gaseous Zn(OH)⁺, singlet, cation of: hydroxozinc | ωB97X-D3(BJ) | Zn–O separation: 1.751 angstrom
PtCaAs (space group I41md), at the r2SCAN equilibrium geometry | hybrid DFT (HSE06) | specific Sharvin conductance, (001) plane: 0.162 ×10¹⁵ S/m² | specific Sharvin conductance, (100) plane: 0.331 ×10¹⁵ S/m² | specific Sharvin conductance, (110) plane: 0.375 ×10¹⁵ S/m² | specific Sharvin conductance, (101) plane: 0.331 ×10¹⁵ S/m² | specific Sharvin conductance, (111) plane: 0.375 ×10¹⁵ S/m²
pristine m-ZrO2(-111), ordered monolayer of the thiol C11H24S (R-SH → RS* + H*, R = undecyl, H* on a surface anion), 2.25 × 10¹⁴ molecules/cm², 1 per cell | BEEF-vdW on rev-vdW-DF2 geometries (remark: not checked against measurements) | energy of reaction per attached molecule starting from the unfunctionalised substrate and the gas (negative if downhill): -1.68 eV
gas-phase reaction e + AlH2(NiPr2) → AlH(NiPr2) + H⁺ + 2e | B2GP-PLYP-D3(BJ)//ωB97X-D3(BJ) (remark: not checked against measurements) | thermochemical threshold Eth(0 K): 17.13 eV